Computed values

Within DFT-r2SCAN, the (11-20) surface of In5N3As2 (R-3m) (3.5 Å film) is found to have an ionization energy of 5.2 eV. Within r2SCAN+D3(BJ), a 2D sheet of trigonal ScTeI (P3m1) (2 monolayers) (remark: doubtful) is found to have an ionization energy of 4.5 eV. Within HISS+SOC, a (11-20)-oriented surface of rhombohedral MgPb₄S₂Se₃ (R3m) (8.3 Å thick layer) (remark: doubtful: the cells may differ in a second way, such as a distortion that only some of them made, so their differences needn't come from the stated change) is found to have an ionization energy of 5.4 eV. Within HISS, the (010) surface of K2Li3Br5 (C2/m) (6.3 Å film) is found to have an ionization energy of 7.0 eV. A (10-10)-oriented surface of trigonal KFeMo₂O₈ (P-3m1) (9.8 Å thick layer) was studied in LDA+U, where its ionization energy equals 5.3 eV. Within HSE06@PBE, a (001)-oriented surface of monoclinic ZrO₂ (5.2 Å thick layer) is found to have an ionization energy of 8.3 eV. A sheet of PbI2 was studied in HISS, where its ionization energy equals 7.3 eV. Within DFT-PBEsol, a neutral vacant germanium site in a sheet of CuGeO₃ (30 atoms/cell) (remark: not the ground state; doubtful) is found to have an ionization energy of 6.5 eV.